tetragonal Au3Ca2Ge4In in P-4m2 | r²SCAN | mean Bader basin volume (Ca) 14.7 Å³ | mean Bader basin volume (Au) 26.3 Å³ | mean Bader basin volume (In) 20.2 Å³ | mean Bader basin volume (Ge) 20.7 Å³